[DFT (PBEsol)] ordered AlP0.25As0.5Sb0.25 (R3m, no. 160), Si replacing Sb (Si_Sb), substitution level 1/4 (remark: doubtful: the moment doesn't fit the electron count, so bands are partly filled on this k-mesh): total spin moment m_s of the cell = 0.559 Bohr magnetons, largest on-site spin moment = 0.051 Bohr magnetons
[MS2] Si2CSn (R3m), neutral Sn vacancy, 28-atom cell: total spin moment m_s of the cell = 2 Bohr magnetons, largest on-site spin moment = 0.297 Bohr magnetons
[DFT (PBE)] β-silicon nitride, neutral Si vacancy defect (Vac_Si), 28 atoms/cell (remark: doubtful: the moment doesn't fit the electron count, so bands are partly filled on this k-mesh): total spin moment m_s of the cell = 3.881 Bohr magnetons, largest on-site spin moment = 0.650 Bohr magnetons
[r²SCAN+rVV10] ordered AlIn0.5Ga0.5O3 (R3, no. 146), Mo replacing Al (Mo_Al) (site 2 of 2), substitution level 1/8: total spin moment m_s of the cell = 3 Bohr magnetons, largest on-site spin moment = 1.641 Bohr magnetons